Relaxed structures from a DFT study of randomly placed In atoms on Ta sites in Ta (Im-3m); 3.0 per 100 lattice sites

They can include metastable forms, forms that only their symmetry keeps from distorting, and reference structures, such as a clean host or a free molecule. Many lattices were held, and may come from another functional. Learned potentials proposed many of the starting structures, and made any amorphous part.

A periodic cell (6 In and 194 Ta atoms), relaxed in PBEsol with the lattice free:
200
Lattice="-3.2801 -6.5594 -13.1154 3.2733 -13.1112 6.5555 -14.7618 -1.6447 4.921" pbc="T T T"
Ta -4.926 -8.193 -11.458
Ta -6.568 -9.842 -9.829
Ta -3.288 -9.844 -9.839
Ta -6.567 -6.562 -9.838
Ta -3.284 -6.563 -9.834
Ta -1.647 -14.757 -8.195
Ta -8.201 -11.49 -8.187
Ta -4.928 -11.479 -8.201
Ta -1.639 -11.471 -8.175
Ta -8.203 -8.199 -8.195
Ta -4.911 -8.186 -8.21
Ta -11.45 -8.13 -8.169
Ta -4.931 -4.918 -8.19
Ta -14.803 -8.142 -8.149
Ta -6.577 -16.398 -6.557
Ta -3.271 -16.397 -6.551
Ta -9.876 -13.192 -6.587
Ta -6.518 -13.173 -6.613
Ta -3.293 -13.114 -6.552
Ta -9.902 -9.789 -6.622
Ta -6.51 -9.784 -6.606
Ta -13.122 -6.564 -6.557
Ta -3.281 -6.555 -6.56
Ta -13.115 -13.129 -6.539
Ta -16.412 -9.836 -6.545
Ta -13.101 -9.838 -6.529
Ta -3.293 -9.84 -6.547
Ta -9.824 -6.552 -6.542
Ta -6.563 -6.569 -6.548
Ta -8.206 -18.038 -4.898
Ta -4.912 -18.026 -4.922
Ta -1.64 -18.038 -4.926
Ta -14.774 -14.763 -4.917
Ta -11.481 -14.771 -4.905
Ta -8.205 -14.755 -4.908
Ta -4.919 -14.767 -4.919
Ta -1.661 -14.746 -4.918
Ta -14.774 -11.477 -4.923
Ta -11.492 -11.477 -4.927
In -8.206 -11.472 -4.919
Ta -4.916 -11.48 -4.931
Ta -1.628 -11.475 -4.919
Ta -14.764 -8.195 -4.923
Ta -11.493 -8.2 -4.922
Ta -8.192 -8.197 -4.915
Ta -4.919 -8.194 -4.919
Ta -1.665 -8.217 -4.938
Ta -8.209 -4.918 -4.918
Ta -4.919 -4.915 -4.914
Ta -1.638 -4.914 -4.921
Ta -13.142 -16.4 -3.286
Ta -9.834 -16.393 -3.3
Ta -6.561 -16.394 -3.295
Ta -3.281 -16.389 -3.287
Ta -0.003 -16.387 -3.286
Ta -13.143 -13.102 -3.291
Ta -3.289 -13.111 -3.271
Ta -0.003 -13.108 -3.285
Ta -16.4 -9.84 -3.271
Ta -13.117 -9.848 -3.267
Ta -3.293 -9.848 -3.277
Ta -16.421 -6.581 -3.263
Ta -13.121 -6.56 -3.3
Ta -9.816 -6.588 -3.268
Ta -6.568 -6.561 -3.29
Ta -3.28 -6.55 -3.279
Ta -6.559 -3.275 -3.27
Ta -3.271 -3.283 -3.281
Ta -9.884 -19.625 -3.231
Ta -6.495 -19.636 -3.243
Ta -9.897 -13.171 -3.227
Ta -6.49 -13.147 -3.241
Ta -9.905 -9.79 -3.233
Ta -6.504 -9.799 -3.213
Ta -11.548 -18.084 -1.676
Ta -8.154 -18.089 -1.694
Ta -1.634 -14.766 -1.657
Ta -11.55 -14.725 -1.674
Ta -8.172 -14.728 -1.712
Ta -8.218 -8.185 -1.654
Ta -1.63 -8.187 -1.658
Ta -11.498 -4.932 -1.655
Ta -4.92 -4.939 -1.664
Ta -14.762 -18.041 -1.638
Ta -4.907 -18.007 -1.621
Ta -14.76 -14.76 -1.635
Ta -4.911 -14.776 -1.627
Ta -14.766 -11.481 -1.642
Ta -11.485 -11.486 -1.637
Ta -8.211 -11.484 -1.631
Ta -4.915 -11.478 -1.642
Ta -1.642 -11.477 -1.646
Ta -14.753 -8.199 -1.637
Ta -11.502 -8.189 -1.615
Ta -4.911 -8.181 -1.62
Ta -14.758 -4.919 -1.64
Ta -8.194 -4.919 -1.628
Ta -1.65 -4.915 -1.637
Ta -1.654 -1.641 -1.644
Ta -6.627 -13.161 -0.056
Ta -6.623 -9.787 -0.055
Ta -3.233 -9.79 -0.054
Ta -9.86 -3.306 -0.055
Ta -13.149 -19.664 0.018
Ta -13.132 -16.397 -0.005
In -9.84 -16.399 0.011
Ta -6.556 -16.385 0.015
Ta -3.278 -16.385 0.006
Ta -0.008 -16.39 0.004
Ta -3.228 -13.161 -0.05
Ta -13.132 -13.113 -0.004
Ta -9.836 -13.102 -0.004
Ta -0.009 -13.111 0.002
Ta -13.127 -9.846 -0.001
Ta -9.822 -9.846 -0.02
Ta 0.001 -9.832 -0.008
Ta -13.143 -6.582 -0.021
Ta -9.841 -6.552 -0.003
Ta -6.548 -6.569 0
Ta -3.28 -6.562 0.007
Ta -0.056 -6.609 0.048
Ta -6.514 -3.348 -0.037
Ta -3.28 -3.282 0.002
Ta -0.044 -3.23 0.05
Ta -11.482 -4.911 1.503
Ta -4.934 -14.766 1.624
Ta -1.642 -14.753 1.644
Ta 1.618 -14.734 1.62
Ta -14.761 -11.476 1.641
Ta -11.502 -11.476 1.635
Ta -8.215 -11.478 1.647
In -4.928 -11.473 1.635
Ta -1.636 -11.478 1.636
Ta -14.827 -8.259 1.591
Ta -11.429 -8.244 1.587
Ta -8.217 -8.188 1.649
Ta -4.93 -8.194 1.637
Ta -8.165 -4.969 1.606
Ta -14.807 -4.865 1.586
Ta -4.926 -4.91 1.633
Ta -1.648 -4.916 1.645
In -8.154 -1.6 1.606
Ta -4.911 -1.639 1.638
Ta -11.54 -18.088 1.7
Ta -8.149 -18.084 1.701
Ta -11.537 -14.697 1.69
Ta -8.14 -14.698 1.69
Ta -1.66 -8.208 1.653
Ta -13.13 -16.392 3.281
Ta -9.854 -16.389 3.277
Ta -6.559 -16.384 3.278
Ta -3.245 -13.169 3.343
Ta -13.143 -13.112 3.294
Ta -9.84 -13.111 3.267
Ta -0.006 -13.116 3.269
Ta -9.842 -9.851 3.277
Ta -13.126 -9.848 3.272
Ta -6.62 -9.783 3.327
Ta -3.238 -9.781 3.322
Ta -0.009 -9.834 3.277
In -13.126 -6.561 3.266
Ta -6.547 -6.559 3.281
Ta -3.293 -6.561 3.285
Ta 0.004 -6.55 3.264
Ta -9.863 -6.543 3.278
Ta -13.113 -3.293 3.284
In -9.888 -3.326 3.327
Ta -6.507 -3.334 3.337
Ta -6.596 -13.146 3.353
Ta -11.485 -14.756 4.895
Ta -8.228 -14.77 4.93
Ta -4.923 -14.756 4.918
Ta -1.624 -14.771 4.929
Ta -11.493 -11.471 4.916
Ta -8.23 -11.455 4.903
Ta -4.927 -11.474 4.921
Ta 1.643 -11.481 4.916
Ta -1.619 -11.45 4.9
Ta -8.247 -8.189 4.916
Ta -4.93 -8.208 4.916
Ta -1.607 -8.196 4.919
Ta -14.751 -1.661 4.916
Ta -11.438 -8.239 4.963
Ta -8.152 -4.968 4.965
Ta -11.512 -4.942 5.078
Ta -9.861 -13.095 6.543
Ta -6.624 -13.064 6.506
Ta -3.221 -13.035 6.474
Ta -6.564 -9.847 6.54
Ta -9.849 -16.384 6.563
Ta -13.1 -13.124 6.561
Ta 0 -13.113 6.558
Ta -9.837 -9.853 6.583
Ta -13.123 -9.843 6.555
Ta -13.151 -6.584 6.592
Ta -11.48 -14.772 8.207
Ta -8.254 -14.72 8.153
Ta -11.491 -11.482 8.2
Ta -8.211 -11.481 8.202
Ta -9.865 -13.122 9.82

A periodic cell (6 In and 194 Ta atoms), relaxed in PBEsol with the lattice free:
200
Lattice="-0.0015 -6.5568 -13.113 -13.1223 -6.5609 3.2788 -6.5634 13.1241 -6.5624" pbc="T T T"
Ta -8.247 4.878 -18.087
Ta -13.15 0.024 -16.375
Ta -9.843 0.013 -16.384
Ta -6.601 0.077 -16.419
Ta -13.124 3.287 -16.394
Ta -9.851 3.29 -16.386
Ta -6.567 3.264 -16.386
In -6.561 6.567 -16.377
Ta -18.02 -1.665 -14.779
Ta -8.219 -1.64 -14.757
In -4.925 -1.639 -14.764
Ta -17.996 1.702 -14.811
Ta -11.485 1.653 -14.755
Ta -8.214 1.658 -14.764
Ta -4.922 1.663 -14.755
Ta -11.478 4.925 -14.756
Ta -14.78 -1.634 -14.747
Ta -11.481 -1.618 -14.739
Ta -14.781 1.647 -14.748
Ta -8.261 4.875 -14.701
Ta -3.286 -6.552 -13.111
Ta -16.408 -3.284 -13.123
Ta -13.127 -3.278 -13.125
Ta -9.834 -3.279 -13.11
Ta -6.622 -3.332 -13.07
Ta -3.25 -3.311 -13.088
Ta -16.396 0.008 -13.111
Ta -13.131 0.03 -13.132
Ta -9.843 0.007 -13.114
Ta -3.226 0.049 -13.068
Ta -6.606 0.074 -13.076
Ta -16.408 3.293 -13.112
Ta -13.128 3.293 -13.118
Ta -9.855 3.264 -13.096
Ta -6.561 3.284 -13.108
Ta -9.844 6.569 -13.127
Ta -6.569 6.567 -13.117
Ta -6.563 9.84 -13.123
Ta -14.752 -8.203 -11.474
Ta -11.474 -8.188 -11.475
Ta -8.208 -8.194 -11.472
Ta -4.911 -8.197 -11.47
Ta -11.537 -4.972 -11.539
Ta -8.167 -4.991 -11.519
Ta -14.758 -4.912 -11.471
Ta -4.923 -4.925 -11.468
Ta -1.673 -4.891 -11.501
Ta -4.916 -1.653 -11.487
Ta -14.769 -1.628 -11.474
Ta -11.561 -1.612 -11.544
Ta -8.15 -1.598 -11.531
Ta -14.774 1.647 -11.485
Ta -11.487 1.635 -11.467
Ta -4.916 1.648 -11.473
Ta -8.213 1.652 -11.458
Ta -14.775 4.925 -11.48
Ta -11.499 4.947 -11.481
Ta -8.195 4.929 -11.476
Ta -4.918 4.928 -11.519
Ta -8.2 8.203 -11.489
Ta -17.981 -1.674 -11.426
Ta -17.991 1.7 -11.422
Ta -9.831 -9.834 -9.851
Ta -6.491 -0.066 -9.914
Ta -9.909 -0.027 -9.883
Ta -9.877 3.334 -9.888
Ta -6.508 3.343 -9.872
Ta -13.152 6.595 -9.859
Ta -13.132 -9.837 -9.838
Ta -13.133 -6.563 -9.848
Ta -9.846 -6.567 -9.837
Ta -6.569 -6.555 -9.835
Ta -3.294 -6.563 -9.832
Ta -16.398 -3.304 -9.826
Ta -13.138 -3.282 -9.847
In -9.844 -3.284 -9.849
Ta -6.555 -3.271 -9.844
Ta -3.268 -3.281 -9.843
Ta -16.396 0.014 -9.824
Ta -13.135 -0.003 -9.844
Ta -3.285 0.007 -9.846
Ta -16.384 3.303 -9.813
Ta -13.122 3.283 -9.829
Ta -3.292 3.292 -9.828
Ta -9.843 6.557 -9.837
Ta -6.54 6.573 -9.836
Ta -6.556 9.838 -9.833
Ta -11.506 4.985 -8.274
Ta -14.756 -8.207 -8.196
Ta -11.485 -8.196 -8.199
Ta -8.208 -8.183 -8.197
Ta -8.153 -4.976 -8.152
Ta -14.743 -4.904 -8.186
Ta -4.919 -4.916 -8.207
Ta -14.759 -1.638 -8.198
Ta -11.507 -1.605 -8.174
Ta -4.927 -1.642 -8.192
Ta -1.639 -1.642 -8.206
Ta -18.05 1.642 -8.205
Ta -11.516 1.596 -8.24
In -8.159 1.606 -8.231
Ta -4.917 1.642 -8.2
Ta -14.759 1.652 -8.199
Ta -18.064 4.943 -8.215
Ta -14.755 4.925 -8.199
Ta -4.924 4.926 -8.207
Ta -8.153 4.977 -8.243
Ta -11.476 8.203 -8.194
Ta -8.212 8.198 -8.195
Ta -4.937 8.203 -8.203
Ta -11.543 -4.972 -8.149
Ta -1.699 -4.864 -8.143
Ta -8.146 -1.607 -8.147
Ta -13.12 -9.824 -6.559
Ta -9.843 -6.552 -6.562
Ta -13.13 -3.28 -6.559
Ta -9.831 -3.279 -6.555
Ta -6.561 -3.27 -6.571
Ta -16.446 -0.049 -6.606
Ta -13.091 -0.023 -6.588
Ta -3.291 -0.001 -6.57
Ta -16.469 3.332 -6.603
Ta -13.079 3.343 -6.61
Ta -3.284 3.278 -6.556
Ta -16.4 6.56 -6.558
Ta -13.132 6.565 -6.564
Ta -9.84 6.575 -6.558
Ta -6.55 6.559 -6.554
Ta -9.853 9.839 -6.576
Ta -6.554 9.841 -6.568
Ta -13.142 -6.566 -6.543
Ta -6.543 -6.573 -6.543
Ta -3.296 -3.264 -6.545
Ta -9.892 -0.032 -6.517
Ta -6.499 -0.025 -6.487
In -9.882 3.334 -6.523
Ta -6.513 3.332 -6.507
Ta -11.476 -8.206 -4.922
Ta -14.757 -4.934 -4.919
Ta -11.483 -4.916 -4.935
Ta -8.204 -4.905 -4.931
Ta -4.921 -4.915 -4.923
Ta -14.773 -1.657 -4.92
Ta -11.491 -1.653 -4.913
Ta -4.895 -1.666 -4.903
Ta -8.207 -1.637 -4.924
Ta -1.638 -1.641 -4.91
In -14.764 1.642 -4.916
Ta -11.515 1.579 -4.865
Ta -8.167 1.592 -4.893
Ta -4.927 1.638 -4.922
Ta -18.042 4.923 -4.918
Ta -14.757 4.936 -4.929
Ta -4.934 4.917 -4.89
Ta -8.146 4.971 -4.868
Ta -14.767 8.225 -4.926
Ta -11.481 8.198 -4.914
Ta -8.222 8.225 -4.935
Ta -4.927 8.218 -4.921
Ta -11.547 4.994 -4.846
Ta -13.123 -6.556 -3.275
Ta -9.836 -6.562 -3.28
Ta -13.127 -3.277 -3.287
Ta -9.843 -3.284 -3.273
Ta -6.567 -3.281 -3.278
Ta -3.268 -3.276 -3.283
Ta -9.851 -0.002 -3.288
Ta -6.557 -0.015 -3.27
Ta -3.28 0.01 -3.274
Ta -6.625 3.234 -3.347
Ta -3.221 3.214 -3.326
Ta -16.445 3.316 -3.253
Ta -9.85 3.284 -3.291
Ta -16.409 6.559 -3.29
Ta -16.465 -0.053 -3.222
Ta -13.094 -0.074 -3.222
Ta -13.084 3.333 -3.229
Ta -14.752 -4.943 -1.654
Ta -14.755 1.657 -1.652
Ta -11.484 -4.918 -1.635
Ta -8.203 -4.918 -1.639
Ta -11.462 -1.666 -1.627
Ta -14.763 -1.647 -1.642
Ta -8.209 -1.637 -1.65
Ta -4.931 -1.648 -1.639
Ta -1.634 -1.645 -1.63
Ta -11.48 1.641 -1.642
Ta -8.221 1.644 -1.64
Ta -4.915 1.626 -1.64
Ta -1.636 1.631 -1.634
Ta -16.346 0.054 -0.064
Ta -13.122 -6.562 -0.004
Ta -13.131 -3.282 0.008
Ta -9.849 -3.285 -0.002
Ta -6.564 -3.276 0.007
Ta -13.144 -0.015 -0.023
Ta -9.845 0 -0.01
Ta -6.544 -0.012 -0.029
Ta -11.487 -4.921 1.649
Ta -13.12 -6.563 3.261

A periodic cell (6 In and 194 Ta atoms), relaxed in PBEsol with the lattice free:
200
Lattice="0.0024 -6.5582 13.1192 -0.0004 -13.1212 -6.5619 16.392 -0.0008 0.0027" pbc="T T T"
Ta 9.823 -13.115 -6.547
Ta 1.637 -11.47 -4.916
Ta 8.202 -11.485 -4.917
Ta 11.488 -11.466 -4.929
Ta 14.753 -11.481 -4.904
Ta 4.886 -11.442 -4.94
Ta 0.005 -13.126 -3.282
Ta 9.876 -13.064 -3.331
Ta 13.107 -13.124 -3.277
Ta 6.56 -12.996 -3.297
Ta 3.272 -9.856 -3.284
Ta 0.001 -9.838 -3.283
Ta 6.552 -9.848 -3.281
Ta 9.83 -9.837 -3.283
Ta 13.114 -9.84 -3.279
In 3.271 -6.564 -3.284
Ta 3.234 -13.084 -3.227
Ta 6.514 -6.62 -3.223
Ta 9.892 -6.614 -3.234
Ta 4.931 -14.759 -1.655
Ta 14.76 -11.49 -1.65
Ta 1.624 -14.757 -1.645
Ta 14.755 -14.764 -1.644
In 8.165 -14.717 -1.604
Ta 11.521 -14.713 -1.593
Ta 1.623 -11.459 -1.625
Ta 4.909 -11.473 -1.644
Ta 8.213 -11.458 -1.622
Ta 11.477 -11.489 -1.644
Ta 1.582 -8.258 -1.585
Ta 4.936 -8.268 -1.567
Ta 8.185 -8.186 -1.643
Ta 11.486 -8.218 -1.629
Ta 14.763 -8.196 -1.649
Ta 8.158 -4.981 -1.61
Ta 11.523 -4.977 -1.574
Ta 1.562 -4.888 -1.608
Ta 4.962 -4.872 -1.601
Ta 14.756 -4.913 -1.643
Ta 3.221 -3.338 -0.064
Ta 0 -16.39 -0.006
Ta 13.114 -16.398 -0.001
Ta -0.001 -13.131 -0.009
Ta 3.289 -13.138 -0.014
Ta 13.125 -13.103 0.017
Ta 6.581 -9.867 0.024
Ta 9.832 -9.852 0.001
Ta 16.375 -9.861 0.022
Ta 3.277 -9.838 0.003
Ta 13.108 -9.837 -0.005
Ta 6.528 -6.591 -0.002
Ta 9.834 -6.572 -0.005
Ta 13.157 -6.606 0.003
Ta 16.388 -6.557 0.012
Ta 3.267 -6.546 0.021
Ta 6.614 -3.31 -0.03
Ta 9.83 -3.275 0.007
Ta 13.122 -3.282 0.003
Ta 16.381 -3.258 0.024
Ta 0.016 -0.01 0.002
Ta 6.482 -13.054 0.064
Ta 9.903 -13.077 0.059
Ta 1.637 -14.758 1.636
Ta 8.201 -14.765 1.642
Ta 11.48 -14.767 1.629
Ta 14.753 -14.766 1.638
Ta 1.644 -11.488 1.636
Ta 8.196 -11.484 1.632
Ta 14.762 -11.489 1.639
Ta 1.637 -8.201 1.637
Ta 4.923 -8.214 1.641
Ta 14.753 -8.202 1.647
Ta 8.155 -4.962 1.596
Ta 11.544 -4.992 1.559
Ta 1.639 -4.924 1.64
Ta 4.904 -4.941 1.624
Ta 1.639 -1.634 1.642
In 4.902 -1.642 1.642
Ta 8.156 -1.591 1.594
Ta 11.532 -1.586 1.59
Ta 4.922 -14.76 1.651
Ta 4.89 -11.462 1.668
Ta 11.493 -11.46 1.67
Ta 8.208 -8.198 1.651
Ta 11.463 -8.203 1.653
Ta 14.753 -4.916 1.65
Ta 14.738 -1.646 1.651
In 9.88 -3.317 3.24
Ta 0.009 -16.4 3.276
Ta 3.275 -16.397 3.266
Ta 6.56 -16.397 3.259
Ta 9.826 -16.376 3.274
Ta 13.123 -16.394 3.275
Ta 3.272 -13.124 3.259
Ta 6.567 -13.124 3.275
Ta 9.841 -13.12 3.28
Ta 13.112 -13.121 3.282
Ta 16.389 -13.121 3.278
Ta 9.829 -9.865 3.288
Ta 0.01 -9.84 3.281
Ta 3.27 -9.842 3.283
Ta 6.56 -9.838 3.294
Ta 13.122 -9.849 3.284
Ta 3.276 -6.554 3.293
Ta 9.843 -6.568 3.275
Ta 13.112 -6.563 3.285
Ta 16.391 -6.562 3.276
Ta 6.567 -6.544 3.275
Ta 6.558 -3.398 3.293
Ta 0.029 -3.279 3.279
Ta 3.223 -3.321 3.336
Ta 13.121 -3.277 3.284
Ta 1.627 -18.022 4.891
Ta 4.918 -18.033 4.907
Ta 8.217 -18.024 4.891
Ta 11.461 -18.044 4.912
Ta 14.762 -18.039 4.919
Ta 1.64 -14.751 4.93
Ta 4.891 -14.777 4.897
Ta 8.197 -14.76 4.925
Ta 11.496 -14.783 4.892
Ta 14.761 -14.748 4.922
Ta 1.646 -11.49 4.929
Ta 4.915 -11.484 4.926
Ta 8.204 -11.479 4.911
Ta 11.476 -11.476 4.927
Ta 14.753 -11.484 4.92
Ta 1.642 -8.202 4.915
Ta 4.894 -8.183 4.895
Ta 8.206 -8.199 4.921
Ta 11.494 -8.181 4.909
Ta 14.762 -8.207 4.92
Ta 1.626 -4.93 4.93
Ta 4.927 -4.921 4.919
Ta 14.744 -4.911 4.915
Ta 8.186 -4.977 4.982
Ta 11.524 -4.96 4.979
Ta 3.208 -19.638 6.492
Ta 6.561 -19.594 6.524
Ta 6.584 -16.407 6.543
Ta 16.373 -16.417 6.544
Ta 6.499 -13.191 6.489
Ta 9.902 -13.168 6.506
Ta 13.122 -13.137 6.543
Ta 6.541 -9.765 6.498
Ta 9.889 -9.789 6.516
Ta 16.37 -9.829 6.544
Ta 3.289 -3.271 6.542
Ta 13.161 -19.64 6.561
Ta 3.278 -16.405 6.562
Ta 9.834 -16.379 6.561
Ta 13.109 -16.394 6.567
Ta 3.284 -13.11 6.557
Ta 16.386 -13.111 6.568
Ta 3.287 -9.844 6.566
Ta 13.113 -9.845 6.567
Ta 0.008 -6.56 6.558
Ta 3.275 -6.563 6.559
Ta 6.527 -6.561 6.565
Ta 9.838 -6.56 6.563
Ta 13.157 -6.557 6.561
Ta 6.51 -3.338 6.597
Ta 9.889 -3.324 6.615
Ta 1.582 -14.818 8.139
Ta 4.961 -14.791 8.149
Ta 1.572 -11.425 8.148
Ta 4.958 -11.431 8.139
Ta 11.523 -8.154 8.145
Ta 8.19 -14.762 8.203
Ta 11.474 -14.752 8.208
Ta 14.764 -14.755 8.209
In 8.166 -11.52 8.164
Ta 11.522 -11.527 8.155
Ta 14.761 -11.479 8.211
Ta 1.644 -8.214 8.207
Ta 4.929 -8.206 8.189
Ta 8.161 -8.151 8.166
Ta 14.742 -8.198 8.207
Ta 1.641 -4.917 8.194
Ta 4.898 -4.938 8.218
Ta 8.202 -4.922 8.201
Ta 11.492 -4.939 8.213
Ta 14.763 -4.911 8.2
Ta 13.094 -13.119 9.838
Ta 16.382 -13.12 9.839
Ta 0.012 -9.831 9.833
Ta 3.278 -9.832 9.841
Ta 13.118 -9.84 9.841
Ta 3.277 -6.552 9.835
Ta 6.564 -6.569 9.848
Ta 9.843 -6.558 9.846
Ta 13.112 -6.557 9.838
Ta 16.387 -6.561 9.839
Ta 6.514 -9.792 9.888
In 9.887 -9.798 9.886
Ta 1.635 -8.213 11.462
Ta 4.907 -8.195 11.481
Ta 8.146 -8.159 11.538
Ta 14.75 -8.205 11.469
Ta 11.544 -8.124 11.572
